Simulation summary

DFT (r2SCAN) predicts that a (11-20)-oriented surface of Pb5SSe2Te2 (R3m) (d_slab = 8.8 Å) has an IP of 4.90 eV.

DFT-PBEsol predicts that NbTaDy2O8 (P2) (remark: doubtful: the cells may be in different spin or electronic states, so their differences needn't come from the stated change) has an E_form of -3.21 eV/atom.

DFT-PBEsol predicts that Ga3InP3Sb (P1) has a me* of 0.07 mₑ.

HSE06@PBE gives an isolated sheet of MoSeS (C2/m) (N = 2 layers) an electron affinity (EA) of 3.66 eV.